Computed values

CCSD(T)//ωB97X-D3(BJ) predicts that the gas-phase dissociative ionization e⁻ + CoBr(CO)2 → Co(CO)2 + Br⁺ + 2 e⁻ (remark: not checked against measurements) has a thermodynamic threshold (T = 0 K) of 14.80 eV.
ωB97M-V//ωB97X-D3(BJ) predicts that the gas-phase dissociative ionization e⁻ + Ge(OH)(Me-amd) → Ge(OH)⁺ + Me-amd + 2 e⁻ (Me-amd: N,N'-dimethylacetamidinato) (remark: not checked against measurements) has a thermodynamic threshold (T = 0 K) of 10.40 eV.
r2SCAN-D4//ωB97X-D3(BJ) predicts that the gas-phase dissociative ionization e⁻ + nPrCOOH → CH2C(O)OH + C2H5⁺ + 2 e⁻ (parent molecule: butyric acid) has a thermodynamic threshold (T = 0 K) of 11.49 eV.
PBE0-D3(BJ)//ωB97X-D3(BJ) gives the gas-phase dissociative electron attachment e⁻ + GaCl2(dmp) → GaCl2 + dmp⁻ (dmp: 3-dimethylaminopropyl) (remark: not checked against measurements) a thermodynamic threshold (T = 0 K) of 4.14 eV.
PBE0-D3(BJ)//ωB97X-D3(BJ) predicts that the gas-phase dissociative electron attachment e⁻ + AlMe(vinyl) → Al(vinyl) + CH3⁻ (remark: not checked against measurements) has a thermodynamic threshold (T = 0 K) of 2.03 eV.
r2SCAN-D4//ωB97X-D3(BJ) predicts that the gas-phase dissociative electron attachment e⁻ + SiH3(OPh) → SiH2(OPh)⁻ + H (remark: not checked against measurements) has a thermodynamic threshold (T = 0 K) of 2.15 eV.
B2GP-PLYP-D3(BJ)//ωB97X-D3(BJ) predicts that the gas-phase dissociative ionization e⁻ + MoH2F → MoHF + H⁺ + 2 e⁻ (remark: not checked against measurements) has a thermodynamic threshold (T = 0 K) of 16.08 eV.
ωB97M-V//ωB97X-D3(BJ) gives gas-phase ion-pair production with cation rearrangement (e⁻ + CH3CHF2 → CHF2CH2⁺ + H⁻ + e⁻) (parent molecule: 1,1-difluoroethane) (remark: not checked against measurements) a thermodynamic threshold (T = 0 K) of 11.13 eV.
CCSD(T)//ωB97X-D3(BJ) gives the gas-phase dissociative electron attachment e⁻ + CF3CF=CH2 → CF3 + CH2=CF⁻ (parent molecule: 2,3,3,3-tetrafluoropropene) (remark: not checked against measurements) a thermodynamic threshold (T = 0 K) of 3.09 eV.
PBE0-D3(BJ)//ωB97X-D3(BJ) gives the gas-phase dissociative ionization e⁻ + CoCl2(PMe3) → CoCl(PMe3)⁺ + Cl + 2 e⁻ (remark: not checked against measurements) a thermodynamic threshold (T = 0 K) of 10.53 eV.
B2GP-PLYP-D3(BJ)//ωB97X-D3(BJ) gives dissociative electron attachment to gas-phase Rh(C2H4)(CO) producing Rh(C2H4)⁻ and CO (remark: not checked against measurements) a thermodynamic threshold (T = 0 K) of 1.58 eV.
PBE0-D3(BJ)//ωB97X-D3(BJ) gives the gas-phase ion-pair formation e⁻ + SiH3Et → SiH3⁻ + C2H5⁺ + e⁻ (remark: not checked against measurements) a thermodynamic threshold (T = 0 K) of 10.27 eV.
r2SCAN-D4//ωB97X-D3(BJ) gives the gas-phase dissociative ionization e⁻ + triaz → CH3CHNNNCH(CH3)2⁺ + CH3 + 2 e⁻ (parent molecule: the neutral radical of the 1,3-diisopropyltriazenido ligand) (remark: not checked against measurements) a thermodynamic threshold (T = 0 K) of 9.02 eV.
B2GP-PLYP-D3(BJ)//ωB97X-D3(BJ) predicts that the gas-phase dissociative electron attachment e⁻ + SiMe2(NH2)2 → SiMe(NH2)2 + CH3⁻ (remark: not checked against measurements) has a thermodynamic threshold (T = 0 K) of 3.92 eV.
ωB97M-V//ωB97X-D3(BJ) gives the gas-phase ion-pair formation e⁻ + Ru(EtCp)(CO)2 → Ru(EtCp)(CO)⁻ + CO⁺ + e⁻ (remark: not checked against measurements) a thermodynamic threshold (T = 0 K) of 15.26 eV.
r2SCAN-D4//ωB97X-D3(BJ) predicts that the dissociative attachment process e + SiBrI3 → I⁻ + SiBrI2 in the gas phase (remark: not checked against measurements) has a thermodynamic threshold (T = 0 K) of -0.30 eV.
r2SCAN-D4//ωB97X-D3(BJ) predicts that the gas-phase ion-pair formation e⁻ + AlH(SiMe3) → AlH⁻ + SiMe3⁺ + e⁻ (remark: not checked against measurements) has a thermodynamic threshold (T = 0 K) of 7.55 eV.
CCSD(T)//ωB97X-D3(BJ) gives the CdF⁺ + F + 2e⁻ channel in electron ionization of gaseous CdF2 (remark: not checked against measurements) a thermodynamic threshold (T = 0 K) of 13.46 eV.
B2GP-PLYP-D3(BJ)//ωB97X-D3(BJ) gives the dissociative (e,2e) ionization of gas-phase Co(CO)(NO)(OH2) to NO⁺ and neutral Co(CO)(OH2) (remark: not checked against measurements; spin-contaminated; an electronic state is unsure) a thermodynamic threshold (T = 0 K) of 11.05 eV.
r2SCAN-D4//ωB97X-D3(BJ) predicts that the TiFCl⁺ + F + 2e⁻ channel in electron ionization of gaseous TiF2Cl (remark: not checked against measurements; an electronic state is unsure) has a thermodynamic threshold (T = 0 K) of 14.27 eV.
r2SCAN-D4//ωB97X-D3(BJ) gives the gas-phase dissociative electron attachment e⁻ + AlMe(OSiH3) → AlMe + SiH3O⁻ (remark: not checked against measurements) a thermodynamic threshold (T = 0 K) of 1.31 eV.
PBE0-D3(BJ)//ωB97X-D3(BJ) gives the gas-phase dissociative ionization e⁻ + SiMe(NMe2)2 → Si(NMe2)2⁺ + CH3 + 2 e⁻ (remark: not checked against measurements) a thermodynamic threshold (T = 0 K) of 9.20 eV.
B2GP-PLYP-D3(BJ)//ωB97X-D3(BJ) predicts that the gas-phase dissociative electron attachment e⁻ + ZnMe(OPh) → ZnMe + OPh⁻ (remark: not checked against measurements) has a thermodynamic threshold (T = 0 K) of 0.98 eV.
ωB97M-V//ωB97X-D3(BJ) predicts that the gas-phase dissociative ionization e⁻ + EtCHO → CH3CH2CO⁺ + H + 2 e⁻ (parent molecule: propanal) has a thermodynamic threshold (T = 0 K) of 10.49 eV.